Computed values

With HSE06 hybrid DFT, we obtain for the complex formed by a Mg substitutional on Si and a vacant Si site in 4H-silicon carbide [No. 186] (4H polytype, charge +1, spin 3/2, on the quasi-cubic site of Si and the quasi-cubic site of Si, about C1 symmetry, nucleus: Si with 4 C at 1.83 to 1.90 Å, 1.83 Å from the atom with the most spin) (remark: a state with opposed spins is lower; the ground state is unsure; the isotropic part lacks core polarization) a weakest principal silicon-29 hyperfine coupling of 10.7 MHz, a ²⁹Si A-tensor principal component of second-largest magnitude of 11.0 MHz and a ²⁹Si HF tensor principal value A_ii (largest in magnitude) of 11.6 MHz. Calculations on the asymmetric 35.4° grain boundary (1 -4 1)/(-11 -4 5) (Σ27) in bcc Nb with RPBE (remark: not checked against measurements; may depend on the cell's size) yield an E_GB of 1.08 J m-2. Calculations on the gas-phase dissociative ionization e⁻ + SnEt2Cl → SnEt2⁺ + Cl + 2 e⁻ with PBE0-D3(BJ)//ωB97X-D3(BJ) (remark: not checked against measurements) yield a thermochemical threshold at 0 K of 10.41 eV. Calculations on anatase-phase TiO2 in which 2 Mg and 4 Ta replace Ti atoms in a cell of 12 formula units (lowest arrangement found, stress-free, space group P-1, the ideal anatase cell's axes a ≤ b) with DFT (PBEsol) (remark: not checked against measurements) yield an a-axis length of 3.820 angstrom, a b lattice parameter of 3.821 angstrom, a lattice parameter c of 9.833 angstrom, a V/Z of 35.88 Å3 and a maximum deviation of the cell angles from 90° of 0.1 degrees. Calculations on CF2 on partially silylated alpha-cristobalite SiO2(101) with 2.4 OSiMe3 and 2.4 OH per nm² (coverage 0.61 per nm², intact) with RPA+rSE@PBEsol//r2SCAN+rVV10 (remark: not checked against measurements; one of several forms of this termination; at best metastable, as a reacted form is lower in r2SCAN+rVV10) yield an E_ads (negative for stable adsorption) of -0.34 eV. Calculations on MoOCl2* → MoCl2* + O* on the Mo/Si-terminated (110) surface of tetragonal MoSi2 with harmonic transition-state theory on r2SCAN+rVV10//rev-vdW-DF2 (remark: the same calculation in rev-vdW-DF2 missed its lab check on barriers) yield a log10 of the forward rate coefficient in s⁻¹ at 200 °C of 5.5, a log10 of the forward rate coefficient in s⁻¹ at 300 °C of 6.9, a log10 of the forward rate coefficient in s⁻¹ at 400 °C of 7.8 and a lg(k_rev/s⁻¹) at 300 °C, site-normalised, unit coverages of 5.6. Calculations on gaseous Ru(C6H6)(C4H6) (name: (benzene)(butadiene)ruthenium) with ωB97M-V without VV10//ωB97X-D3(BJ) yield a permanent electric dipole moment of 2.37 D. With DFT (PBEsol), we obtain for Σ5 (310)[001] symmetric tilt grain boundary of Cu3Au-type Al3Sc with substitutional Mn on Al sites (0.95 solute atoms per nm²) (remark: not checked against measurements) a lowest segregation energy relative to the same kind of site in bulk Al3Sc (negative if bound) of -1.32 eV. Calculations on an O atom (bonded to 4 In; 3.27 Å from the defect) at interstitial H (charge -1; as a hydroxyl; nearest metals In at 2.7 Å, In at 2.8 Å, In at 2.8 Å, In at 2.8 Å and In at 2.9 Å) in indium zinc oxide (amorphous, 5 In per 1 Zn) with LAK on r2SCAN geometries (remark: such values missed their lab check; a learned potential made the glass; metals trap two of the electrons, and in HSE06 such forms are almost never as stable as charge +1; includes a lasting rearrangement of the glass) yield a nuclear quadrupole coupling constant C_Q of ¹⁷O of 1.90 MHz. Calculations on the gas-phase dissociation AsH2(OSiMe3)⁻ → AsH(OSiMe3) + H⁻ with ωB97M-V//ωB97X-D3(BJ) (remark: not checked against measurements) yield a dissociation energy at 0 K of 2.15 eV. With a collision-limit estimate on ωB97M-V//PBE0-D3(BJ), we obtain for the gas-phase reaction ZnCl(NH2) → ZnCl + NH2 (remark: not checked against measurements) an upper bound on log10(k∞/s⁻¹) at 200 °C of -20.5, an upper bound on log10(k∞/s⁻¹) at 300 °C of -13.9 and an upper bound on log10(k∞/s⁻¹) at 400 °C of -9.3. Calculations on Ta on In's site in bixbyite In2O3 [Ia-3] (C2-symmetric In site, charge +2, no free-carrier scattering, 1e20 defects/cm³, 300 K, relaxation-time approximation) with r2SCAN + T-matrix and Boltzmann transport (remark: this method missed its lab check on dopants that give free carriers; the defect's scattering is probably a little low) yield a frequency below which phonons contribute 50% of κ_L of 1.4 THz and a phonon mean free path (MFP) at which cumulative κ reaches 50% of the total of 130 nm. With r2SCAN+rVV10, we obtain for the reaction B-O + HCl → B-Cl + H-O of one molecule with one B-O bond in BPSG (Si28B6P4O75 model, Si:B:P = 14:3:2) (at one 1.35 Å bond picked as typical, with the attacked B bonded to 3 O, and the leaving O to 1 B and 1 Si at an angle of 142° to the bond, at the transition state) (remark: the glass is a bond-switching model; the highest of 2 saddles) a partial-Hessian imaginary frequency (remaining host atoms fixed) of 462 cm-1, a B···O separation of the attacked centre and the leaving atom of 1.54 angstrom, a distance of the molecule's chlorine atom from the attacked boron atom of 2.30 angstrom, a distance between the Cl of the molecule and the transferred H of 1.73 angstrom and a separation between the departing oxygen and the hydrogen being transferred of 1.08 angstrom. Calculations on the elementary step SiF2* + * → SiF* + F* on C54-TiSi2(111) with Si termination with harmonic transition-state theory on optB88-vdW//rev-vdW-DF2 (remark: the same calculation in rev-vdW-DF2 missed its lab check on barriers; the surface itself rearranges) yield a log10 of the forward rate coefficient in s⁻¹ at 200 °C of 2.5, a log10 of the forward rate coefficient in s⁻¹ at 300 °C of 4.2, a log10 of the forward rate coefficient in s⁻¹ at 400 °C of 5.3, a lg(k_rev/s⁻¹) at 300 °C, site-normalised, unit coverages of 8.8 and a log10 of the reactive sticking coefficient at 300 °C of 0.0. Calculations on the Ir interstitial in monoclinic hafnium oxide (net spin 1 μB at charge +4 and 0 μB at charge +3) with HSE06 hybrid DFT (remark: an unsure charge correction; such values missed their lab check) yield a full width at half maximum of the emission band at 0 K for electron capture at charge +4 of 0.51 eV. With LAK with a full core hole on r2SCAN geometries, we obtain for an O atom (neighbours Ga at 1.94 Å (which has 5 O), Ga at 2.01 Å (5 O), Ga at 2.04 Å (6 O), Ga at 2.04 Å (5 O)) in glassy Ga2O3 (defect-free, quenched sample 4, 1 eV broadening, energy scale calibrated to ZnO's measured peak) (remark: not checked against measurements; a learned potential made the glass) an oxygen K-edge photoabsorption cross section at peak 1 of 2 of 1.16 Mb and an oxygen K-edge photoabsorption cross section at peak 2 of 2 of 1.21 Mb. Calculations on the reaction Al(N(CH3)2)* → Al* + N(CH3)2* on Al/Rh-terminated RhAl(110) with harmonic transition-state theory on rev-vdW-DF2 (remark: this method missed its lab check on barriers) yield a log10 of the forward rate coefficient in s⁻¹ at 200 °C of -0.5, a log10 of the forward rate coefficient in s⁻¹ at 300 °C of 1.6, a log10 of the forward rate coefficient in s⁻¹ at 400 °C of 3.0 and a lg(k_rev/s⁻¹) at 300 °C, site-normalised, unit coverages of 9.9. Calculations on a single gas-phase pair of neutral Rb and Tc atoms (lowest electronic state found, relative to the separate atoms) with scalar-relativistic Hartree-Fock (remark: not checked against measurements) yield an interaction energy at a separation of 0.8 Å of 493.4 eV, an interaction energy at a separation of 0.9 Å of 315.0 eV, an interaction energy at a separation of 1 Å of 202.6 eV, an interaction energy at a separation of 1.1 Å of 132.0 eV, an interaction energy at a separation of 1.2 Å of 87.29 eV and an interaction energy at a separation of 1.3 Å of 59.16 eV. Calculations on bare tetragonal W2N(001), of the β-Mo2N type with r2SCAN+rVV10 (remark: the surface is metastable, as it has a lower form) yield a WF of 3.9 eV. Calculations on the reaction AlMe3 → AlMe2* + Me* (AlMe3 = trimethylaluminium) at a full inhibitor layer of bis(dimethylamino)dimethylsilane (bound by SiMe2(NMe2)2 + H* → SiC4H12N* + C2H7N; 1.8 per nm²), less one molecule per cell, on amorphous Al2O3 with 7.2 OH per nm² (1.11 nm² cell, gas at 10 Pa) with transition-state theory on optB88-vdW//r2SCAN+rVV10 (remark: not checked against measurements; one patch of a glass that a learned potential made; the product can fall back, so it assumes a further step that takes 1 s; the slab has a lower form; with estimated vibrations) yield a base-10 logarithm of the per-site net rate in s⁻¹ at 150 °C, assuming no competing reactions of 1.3, a base-10 logarithm of the per-site net rate in s⁻¹ at 250 °C, assuming no competing reactions of 1.0 and a base-10 logarithm of the per-site net rate in s⁻¹ at 350 °C, assuming no competing reactions of -0.5. Calculations on the aqueous cleavage of the In-O bond of InF2(H2O)-OIn(OH)2(H2O) (a cluster model of In2O3) by acid hydrolysis with H3O⁺ (3 further explicit waters, etchant at 1 mol/L, hydrolysis) with LC-ωPBE-D3(BJ)/SMD//B3LYP-D4 (remark: this method missed its lab check; includes the metal's uptake of water; the metal may hold too few waters; forms with a further bridge, which can be much lower, were left out) yield a complexation free energy at 25 °C (reactant complex minus separated reactants) of -81.8 kJ/mol, a Gibbs energy of activation Δ‡G from separated reactants (indium–oxygen bond cleavage, T = 25 °C) of -32.6 kJ/mol and a free energy of the product complex with respect to the isolated reactants at 25 °C of -45.6 kJ/mol. With LAK on r2SCAN geometries, we obtain for a Zn atom (bonded to 4 O; 3.41 Å from the defect) at an O vacancy holding one H (charge -1; as H on metal; the missing O was bonded to 2 Ga and 2 Zn; nearest metals Ga at 1.1 Å, Ga at 1.7 Å, Zn at 2.5 Å, Ga at 3.2 Å and Zn at 3.4 Å) in amorphous Ga-Zn oxide (Ga:Zn = 2:1) (remark: such values missed their lab check; a learned potential made the glass; metals trap two of the electrons, and in HSE06 such forms are almost never as stable as charge +1; includes a lasting rearrangement of the glass) a C_Q (e²qQ/h) of ⁶⁷Zn of -30.2 MHz. With r2SCAN with spin–orbit coupling, we obtain for La2PBr2 [No. 164] (r2SCAN structure) (remark: without dispersion, so weakly bound layers or chains may lie too far apart) a mean Fermi velocity v_F of 5.45 ×10⁵ m/s. With PBEsol on r2SCAN+rVV10 geometries, we obtain for a Pca2_1 ZrO2 (011) slab in vacuum (8 cation layers) (polar axis c, with 4 H2O taken up on each face and 1 × (H⁺ taken off on the positive face and H⁺ added on the negative face) per 38 Å² cell) (remark: not checked against measurements) a surface energy per unit area (mean of both faces, relative to the crystal and free H2O at 0 K) of -0.5 J m-2, a total energy referenced to the bulk monoclinic (P21/c) crystal and isolated H2O molecules at T = 0 K of -103.5 meV per cation and an energy of the uncleaved crystal above the bulk monoclinic phase (space group P21/c) of 52.3 meV per cation.